compound & space group & case & functional & E(ε) − E(0) [meV/atom] & longitudinal stress in uniaxial tension (+) or compression (−) [GPa] \\
\hline
Sr$_{2}$Lu$_{2}$Cu$_{2}$Se$_{3}$S$_{3}$ & Cm, #8 & +3% uniaxial deformation along [010], cell otherwise fixed & PET-MAD-S 1.6 (machine-learned potential) & 7.861 & 3.667 \\
HfAl$_{5}$ & Cmmm, #65 & +2% uniaxial deformation along [001], cell otherwise fixed & PET-OMat-S (machine-learned potential) & 3.355 & 3.092 \\